First-principles data

When the (010) SbGaS2Te surface (space group No. 9) (film thickness 9.3 Å) is calculated with N12, the ionization potential (IP) is 5.3 eV. When Fr2NiCl6 (space group No. 225) is calculated with HSE06, the length of lattice vector a is 10.57 Å, the density ρ is 4.034 g/cc, the average nearest-neighbour interatomic distance is 2.564 Å and the shortest interatomic distance is 2.222 Å. We ran BEEF-vdW on a V_Pd⁰ center (11-fold site) in Pd8As2P (space group No. 2) (calculated in a cell of 33 atoms) and found that its electronic DOS in a window of about ±0.4 eV centered on the Fermi energy is 0.371 states/eV per atom. When La2Ni2Sn (space group No. 10) is calculated with PBEsol, the calculated energy band gap is 0.0 eV. When a Se_S center (site 1 of 4) in WSnS2Te2 (space group No. 1) (sublattice concentration 1/8) is calculated with rVV10, the electronic DOS in a window of about ±0.4 eV centered on the Fermi energy is 0.429 states/eV per atom. We ran HSE06 on the (110) ZrCuGaSe3 surface (space group No. 63) (film thickness 10.8 Å) and found that its electron affinity is 4.0 eV. We ran PBEsol on the (100) Ag5Al4 surface (space group No. 139) (film thickness 8.7 Å) and found that its surface energy is 1.2 J m-2. We ran HSE06 on the (100) surface of NbPt3 (space group Pmmn) (9.1 Å film) and found that its electronic DOS in a window of about ±0.2 eV centered on the Fermi energy is 0.448 states/eV per atom. When the (100) surface of InMnF3 (space group Ama2) (4.1 Å film) is calculated with HSE06 (remark: not the ground state), the average nearest-neighbour interatomic distance is 2.023 Å, the slab thickness d between the centres of the outermost atoms is 2.414 Å and the shortest interatomic distance is 1.957 Å. When a Ru_Bi center in bismuth oxyselenide (Bi2O2Se) (space group No. 139) (with 10% ruthenium) is calculated with WC, the calculated energy separation between the highest filled and lowest empty states is 0.000 eV. When a Ge_Si center in LiGaSi2O6 clinopyroxene (space group No. 15) (sublattice concentration 1/8) is calculated with PBEsol, the substitution energy E_sub is 3.6 eV. We ran SCAN+rVV10 on a V_Pb⁰ center in PbSe3 (space group No. 62) (lead-rich, 32 atoms/cell) (remark: doubtful: it includes the strain energy of another functional's geometry) and found that its formation energy is 1.9 eV. When a (101) film of VPd3Cu2 (about 13 Å thick ({301} on the underlying tetragonal axes), with Zn for the outermost Cu) is calculated with PBEsol, the WF is 4.4 eV. We ran PET-OMAD-S (machine-learned potential) on TlCuHfS3 (space group No. 63) and found that its mean atomic volume is 20 A^3/atom. We ran PBEsol on a V_Si⁰ center in Cs2SiH6 (space group No. 164) (54-atom cell, chemical potentials of the pure elements) and found that its formation energy is 2.0 eV. When Cl substituting for S (site 4 of 8) in Ta2NbWS8 (space group P3m1) (1 in 32) is calculated with r2SCAN+SOC (remark: doubtful: the cells may differ in a second way, such as a distortion that only some of them made, so their differences needn't come from the stated change), the electronic DOS in a window of about ±0.4 eV centered on the Fermi energy is 0.419 states/eV per atom.